Simulation summary

Pt7Au in Fm-3m, Ag substituting for Pt (next to 12 Pt), 1 in 28 / PBEsol / N(E) within ~0.4 eV of E_F: 1.221 states/eV per atom
Si8CGe7 in Amm2, orthorhombic, arsenic on the germanium site (site 2 of 4), with 14.3% arsenic / GFN1-xTB (tight binding) / N(E) within ~0.4 eV of E_F: 0.145 states/eV per atom